Q: What does r2SCAN+rVV10 give for spinel HgIn2S4?
A: The density is 5.74 g/cm³, the energy above competing phases is -32 meV/atom and the cohesive energy is 3.27 eV/atom.
Measurements on it find a density of 5.79 g/cm³ (spinel).

Q: What does r2SCAN give for alpha-Pb3V2O8?
A: The density is 7.11 g/cm³, the energy above competing phases is -4 meV/atom and the cohesive energy is 5.19 eV/atom.

Task: estimate the r2SCAN+rVV10 result for Yb3Cu2Te4 [F-43m].
Answer: density 7.95 g/cm³, cohesive energy 4.00 eV/atom and states at Fermi level 0.58 per eV per atom

Task: estimate the r2SCAN+rVV10 result for cubic ZrO.
Answer: density 7.50 g/cm³, energy above competing phases 453 meV/atom, cohesive energy 6.93 eV/atom and states at Fermi level 0.44 per eV per atom

Q: What does r2SCAN+rVV10 give for NbReO6 [P4]?
A: The density is 5.70 g/cm³, the energy above competing phases is 14 meV/atom and the cohesive energy is 6.18 eV/atom.

Q: What does r2SCAN give for Ni2FeTe2 [P2_1/m]?
A: The density is 7.66 g/cm³, the energy above competing phases is 96 meV/atom, the cohesive energy is 3.78 eV/atom and the states at Fermi level is 0.61 per eV per atom.

Q: What does r2SCAN give for ErCuSb2 [P4/nmm]?
A: The density is 8.81 g/cm³, the energy above competing phases is 14 meV/atom and the states at Fermi level is 0.30 per eV per atom.

Task: estimate the PBE result for NpAuPb [F-43m].
Answer: density 12.69 g/cm³, energy above competing phases 109 meV/atom, cohesive energy 3.77 eV/atom and states at Fermi level 0.42 per eV per atom